DFT (PBEsol) predicts that FeNiZn4CdAg [Pmmm] (1 + 1 superlattice) has a density of states N(E) averaged over approximately EF ± 0.4 eV of 0.520 states/eV per atom, a spin polarization P close to the Fermi level of -30.65 % and a maximum local spin moment of 2.346 μB.